{"compound": "HfB₂", "space_group": "P6/mmm", "system": "tantalum atom occupying a hafnium lattice site (Ta_{Hf})", "method": "RPBE on r²SCAN geometries", "remark": "not checked against measurements; may not be converged with the cell's size", "defect formation energy of dissolved Ta, chemical potentials fixed by bulk Ta and bulk Hf [eV]": 0.89}
{"compound": "RuTi", "space_group": "Pm3̄m", "system": "oxygen trapped by the ruthenium vacancy, 1 Ru and 4 Ti around the O atom, energy to form the vacancy counted, O₂ gas as the O source, removed Ru placed in a pure Ru reservoir", "method": "DFT (r2SCAN)", "remark": "not checked against measurements", "solution energy without ZPE correction [eV]": -1.24, "ZPE-corrected solution energy [eV]": -1.20}
{"compound": "TiAlN2", "space_group": "I4_1/amd", "system": "substitutional bismuth impurity at the aluminum site, alloy with ordered site occupancies", "method": "RPBE on r²SCAN geometries", "remark": "not checked against measurements", "defect formation energy of dissolved Bi, chemical potentials fixed by bulk Bi and bulk Al [eV]": 8.22}
{"compound": "RuO₂", "space_group": "P4₂/mnm", "system": "boron trapped by the oxygen vacancy, B coordinated by 4 O, vacancy formation energy included, B from B₂H₆ releasing H₂, removed O referenced to elemental O", "method": "r²SCAN+rVV10 on rescaled r²SCAN geometries", "remark": "not checked against measurements; run without spin, though r2SCAN would give the crystal moments", "solution energy without ZPE correction [eV]": 2.03, "ΔE_sol (with r2SCAN ZPE correction) [eV]": 1.74}
{"compound": "interstitial Ni atom in porous organosilicate glass (SiCOH) with two methyls per three Si atoms", "system": "in charge state +2, E_F = (E_VBM + E_CBM)/2, averaged over the most favourable site per cell", "method": "DFT (r2SCAN)", "remark": "not checked against measurements; the glass is a bond-switching model", "insertion energy relative to bulk Ni [eV]": 4.88, "incorporation energy relative to an isolated Ni atom [eV]": 0.29}
{"compound": "Ti₅Si₃", "space_group": "P6₃/mcm", "system": "gallium atom occupying a titanium lattice site (Ga_{Ti}), most stable of the symmetry-inequivalent sites", "method": "optB86b-vdW on r²SCAN geometries", "remark": "not checked against measurements", "defect formation energy of dissolved Ga, chemical potentials fixed by bulk Ga and bulk Ti [eV]": 1.72}
{"compound": "excess Ge atom in non-crystalline Ti₄₇N₃₃O₂₀", "system": "largest interstitial voids as initial sites, relaxed, arithmetic mean over sites", "method": "RPBE on r²SCAN geometries", "remark": "not checked against measurements; a learned potential made the glass", "insertion energy relative to bulk Ge [eV]": 1.80}
{"compound": "TaC", "space_group": "Fm3̄m", "system": "antimony atom occupying a tantalum lattice site (Sb_{Ta}), element-rich limits at μ_i = μ_i(pure element) or where a vacancy formation energy reaches zero, other compounds neglected", "method": "optB86b-vdW on r²SCAN geometries", "remark": "not checked against measurements", "solution energy of Sb under Ta-rich conditions, relative to bulk Sb [eV]": 5.49, "solution energy of Sb under C-rich conditions, relative to bulk Sb [eV]": 4.90}